DFT results

With r²SCAN+rVV10, we obtain for a (011) slab of orthorhombic SnS (Pnma) a surface energy per unit area of 0.41 J/m2.
Calculations on the (001) surface of WIr4Tl (I4/mmm) with r2SCAN yield a surface energy per unit area of 0.26 J/m2.
Calculations on a (111) slab of SiTe2 (I2_13) with r²SCAN+rVV10 yield a surface energy per unit area of 0.27 J/m2.
Calculations on a (211) slab of bcc V with r2SCAN yield a surface energy per unit area of 2.95 J/m2. In the lab, V (bcc, Im-3m) shows a mean surface energy of 2.5 J/m².
With r²SCAN+rVV10, we obtain for a (0001) slab of Ba5Ru2O9I2 (R-3m) a surface energy per unit area of 0.11 J/m2.
With r²SCAN+rVV10, we obtain for a (100) slab of Lu2HfSnS6 (Fdd2) a surface energy per unit area of 0.60 J/m2.
Calculations on the (110) surface of YZrPd2 (Amm2) with r2SCAN yield a surface energy per unit area of 1.31 J/m2.
With r2SCAN, we obtain for the (103) surface of Lu2Zn4ThO4S5 (I-4m2) (remark: perhaps lowered by a distortion) a surface energy per unit area of 0.83 J/m2.
With r2SCAN, we obtain for a (011) slab of Cs2C2O4 (Pbam) a surface energy per unit area of 0.19 J/m2.
Calculations on a (100) slab of Na2ZnGeTe4 (I-4) with r2SCAN yield a surface energy per unit area of 0.26 J/m2.
With r²SCAN+rVV10, we obtain for a (010) slab of Al5As3S3 (Pna2_1) a surface energy per unit area of 0.71 J/m2.
With r²SCAN+U, we obtain for a (001) slab of Cu(NO3)2 (I4_1/a) a surface energy per unit area of 0.04 J/m2.
With r2SCAN, we obtain for a (10-10) slab of LuAu7Sc6O14 (P6_3/m) a surface energy per unit area of 1.02 J/m2.
With r2SCAN, we obtain for a (211) slab of La4Pt6O19 (I23) a surface energy per unit area of 1.52 J/m2.
With r2SCAN, we obtain for the (110) surface of MgMnN2 (I-42d) a surface energy per unit area of 1.45 J/m2.
With r2SCAN, we obtain for the (110) surface of Ca4Al6O13 (I-43m) (remark: may be polar) a surface energy per unit area of 1.64 J/m2.